Compound  Case  Method  Remark  Result
amorphous indium zinc oxide with an atomic In:Zn ratio of 1:2  O atom (bonded to 3 In and 1 Zn; 3.17 Å from the defect) at an O vacancy (charge 0; the missing O was bonded to 2 In and 2 Zn; nearest metals In at 1.5 Å, Zn at 1.9 Å, Zn at 2.4 Å, In at 2.5 Å and Zn at 2.9 Å)  DFT (r2SCAN)  such values missed their lab check; a learned potential made the glass; includes a lasting rearrangement of the glass  quadrupole coupling C_Q of ¹⁷O -3.62 MHz; field-gradient asymmetry η 0.49
initially bare Si(111), with adatoms and rest atoms (2×2), after adsorbing 10.4 Cl per nm²  reaction Cl(g) → Cl(surface), 1.53 nm² cell  RPBE//r2SCAN+rVV10  r2SCAN+rVV10 missed its lab check on metals; a rebuilt layer, which a real surface needn't reach  mean reaction energy (from zero up to this coverage) -3.29 eV
(101)-oriented α-cristobalite SiO2 with 4.9 × 10¹⁴ surface NH2 groups/cm²  surface N atom (bonded to 2 H and Si, and to Hf of the adsorbate; level with the adsorbate-free surface's top heavy atom) beside intact adsorbed HfCl4, coverage 0.61 per nm²  HSE06 ΔSCF on r2SCAN+rVV10 geometries  its lab check passed, but had no case like this; one of several forms of this termination; the surface is metastable, as it has a lower form  core-level N 1s binding energy (from the vacuum level of the adsorbate-free surface, calibrated to one measured line) 404.03 eV
amorphous oxide with a metal composition of In:Ga:Zn = 10:1:1  In atom (bonded to 6 O; 2.76 Å from the defect) at interstitial H (charge -1; as a hydroxyl; nearest metals In at 2.6 Å, In at 2.6 Å, In at 2.7 Å, In at 2.8 Å and In at 3.1 Å)  HSE06 on r2SCAN geometries  such values missed their lab check, which had only other elements; a learned potential made the glass; it may ionize in a larger cell; metals trap two of the electrons, and in HSE06 such forms are almost never as stable as charge +1  quadrupole coupling C_Q of ¹¹⁵In -109 MHz
Si–N bond cleavage by aqueous OH⁻ in the silicon nitride cluster model SiF3-N(SiH3)2  1 further explicit water, etchant at 1 mol/L, associative path  ωB97M-V/SMD//B3LYP-D4  this method missed its lab check; no saddle was found, so a constrained structure stands in for it; with so few waters the separated reactants lie too high, so the etchant seems too reactive  electronic energy of the first transition state relative to the separated reactants (Si-O forms and H transfer) -17.9 kJ/mol
reaction Ru(EtCp)(dmpd)* → Ru(CH3C(CH2)CHC(CH2)CH2)(EtCp)* + H* on Ru(10-15) precovered with 5.9 CO per nm²  1.69 nm² cell, dmpd: 2,4-dimethylpentadienyl  harmonic transition-state theory on RPBE//rev-vdW-DF2  may be too fast, as any rise to the separated fragments isn't counted; the reactant is unbound in this method, so this means little  log10 of the forward rate constant in s⁻¹ (200 °C) 12.6; log10 of the forward rate constant in s⁻¹ (300 °C) 12.7; log10 of the forward rate constant in s⁻¹ (400 °C) 12.8
near-interface V_O, amorphous HfO2 on 1L MoS2  4.3 Å into the amorphous HfO2 from interface 2, at a site bonded to 4 Hf  r2SCAN+rVV10  one site in one model; shallow levels aren't counted; includes a wider rearrangement of the stack; a lower structure may be missing  stable charge across the gap of monolayer MoS2 2 e
Si vacancy with 2 N in place of 2 C beside it near the interface of nitrided SiO2 on the polar faces of 4H-SiC  3.2 Å into the 4H-SiC from interface 1, the Si face, (0001), of 4H-SiC against nitrided SiO2  DFT (r2SCAN)  one site in one model; the same calculation in HSE06 missed its lab check  transition level above valence band of 4H-SiC (-1/-2) 1.83 eV